Simulation summary

At the r²SCAN+rVV10 level, zincblende Zn0.67Mg0.33O with 16.7% Sr cation substitution (no applied stress, one SQS realization with cell contents Zn24Mg16Sr8O48) shows an effective coordination number of Zn of 4.0, a mean bond length of Zn of 1.984 Å, an effective coordination number of Mg of 4.0, a mean bond length of Mg of 1.972 Å, an effective coordination number of Sr of 4.0 and a mean bond length of Sr of 2.362 Å. According to r²SCAN+rVV10, layered hexagonal ZnO doped with 25 cat% Cd, held flat (wz (0001) in-plane lattice, ε_∥ = +3%, 1 SQS, Zn36Cd12O48) has an effective coordination number of Zn of 3.6, a mean bond length of Zn of 1.958 Å, an effective coordination number of Cd of 4.4, a mean bond length of Cd of 2.188 Å, an effective coordination number of O of 3.6 and a mean bond length of O of 1.999 Å. According to r²SCAN+rVV10, layered hexagonal ZnS doped with 41.7 cat% Mg, held flat (no applied stress, one SQS realization with cell contents Zn28Mg20S48) has an effective coordination number of Zn of 3.7, a mean bond length of Zn of 2.352 Å, an effective coordination number of Mg of 4.5, a mean bond length of Mg of 2.492 Å, an effective coordination number of S of 4.0 and a mean bond length of S of 2.408 Å. According to r²SCAN+rVV10, rs-Zn0.67Mg0.33O with 4.17% La and 2.08% charge-compensating vacancies on the cation sites (no applied stress, one SQS realization with cell contents Zn29Mg16La2O48) has an effective coordination number of Zn of 5.7, a mean bond length of Zn of 2.126 Å, an effective coordination number of Mg of 5.9, a mean bond length of Mg of 2.108 Å, an effective coordination number of La of 5.9 and a mean bond length of La of 2.331 Å. According to r²SCAN+rVV10, rs-Zn0.67Mg0.33O with 12.5% Y and 6.25% charge-compensating vacancies on the cation sites (no applied stress, one SQS realization with cell contents Zn23Mg16Y6O48) has an effective coordination number of Zn of 5.5, a mean bond length of Zn of 2.119 Å, an effective coordination number of Mg of 5.8, a mean bond length of Mg of 2.115 Å, an effective coordination number of Y of 5.5 and a mean bond length of Y of 2.209 Å.